First-principles data

crystal & space group & method & result \\
\hline
GaTiGe(1 1 1) & Cmcm & r2SCAN & WF 4.21 eV \\
In$_3$S & R$\bar{3}$m & r2SCAN+rVV10 & bandwidth of hyperbolic dispersion 0.00 eV; C* 2; L* 84; a* value 2; CIELAB b* -1; smallest eigenvalue of the plasma frequency tensor 5.75 eV \\